Simulation summary

Compound	Space group	Case	Functional	Remark	Surface energy [J/m2]
TaZn8	I4/mmm	(110) surface, 11.6 Å film	DFT (r2SCAN)	-	1.05
Na4LiI5	Immm	(100) surface, 6.7 Å film	PET-OMat-S (machine-learned potential)	-	0.20
Ni$_3$Cu$_2$Al(0001) surface	No. 164	12.3 Å slab	BEEF-vdW	doubtful: it includes the strain energy of another functional's geometry	1.91
Ba$_2$CdSb$_2$(1 0 0) surface	No. 36	4.9 Å slab	hybrid DFT (HSE06)	-	0.51
YRh$_2$Sn(1 0 0) surface	No. 139	4.5 Å slab	DFT (LDA)	doubtful: it includes the strain energy of another functional's geometry	1.27
SrV$_2$O$_6$(1 1 0) surface	No. 12	13.4 Å slab	WC	doubtful: it includes the strain energy of another functional's geometry	0.50
CaZrP(0 0 1) surface	No. 129	7.7 Å slab	DFT (r2SCAN)	-	0.51
Cu2SnSSe2	Cmc21	(110) surface, 17.6 Å film	HISS	doubtful: it includes the strain energy of another functional's geometry	0.43
CoPt$_5$(10$\bar{1}$0) surface	No. 189	4.1 Å slab	HISS	doubtful: it includes the strain energy of another functional's geometry	1.69
MgIn2Se4	I-42m	(101) surface, 15.5 Å film	DFT (PBEsol)	-	0.48
InGa$_2$BAs$_4$(0 1 0) surface	No. 8	7.8 Å slab	DFT (r2SCAN)	-	0.49
MoRh2Co	I4/mmm	(100) surface, 7.5 Å film	DFT (PBEsol)	-	3.02